DFT results

Q: What does PBEsol give for Mg3Y2Lu2Co2 in P2/m?
A: The electronic density of states near the Fermi level (within about 0.4 eV) is 0.887 states/eV per atom.

Q: What does PET-OMAD-S (machine-learned potential) give for HfTa4W5 in P4/mmm (+2.4% shear strain between [100] and [001])?
A: The strain-induced change in total energy is 1.653 meV atom⁻¹ and the stress in shear is 1.325 GPa.

Task: estimate the MACE-MPA-0 (machine-learned potential) result for ordered CoGa0.75Al0.25 in R-3m.
Answer: lowest Γ-point phonon frequency excluding acoustic modes (imaginary reported as negative) 124.9 cm-1

Q: What does GFN1-xTB (tight binding) give for B4P3As in P3m1?
A: The lowest Γ-point phonon frequency excluding acoustic modes (imaginary reported as negative) is 124.1 cm-1.

Task: estimate the HSE06 result for NaAlCr2O8 in C2/m.
Answer: calculated E_g 3.64 eV

Task: estimate the HSE06 result for CeIrAl4Ga2 in P4/mmm.
Answer: calculated E_g 0.00 eV

Task: estimate the r2SCAN result for Pd5Pt4 in C2/m (using the Pd5Au4 cell parameters).
Answer: mean NN distance 2.810 Å and average Pt-site bond length (12 nearest neighbors) 2.834 Å

Task: estimate the HSE06 result for CaAsP in Pna21.
Answer: electron effective mass 0.78 m_e

Task: estimate the DSH result for C20H12I2N4O4 in Cc.
Answer: calculated E_g 3.24 eV

Q: What does TPSS give for Bi2AsSeCl in I-4m2 (at 0.5 GPa)?
A: The V/N is 27.5 A^3/atom.

Q: What does PBEsol give for FeCo3Al4 in P4/mmm?
A: The cell length a is 2.825 Å, the unit-cell parameter c is 11.32 Å, the mass density is 6.258 g/cm³ and the mean NN distance is 2.439 Å.

Q: What does r²SCAN+D3(BJ) give for C2H6Hg2O6S2 in C2/c?
A: The lowest Γ-point phonon frequency excluding acoustic modes (imaginary reported as negative) is 31.09 cm-1.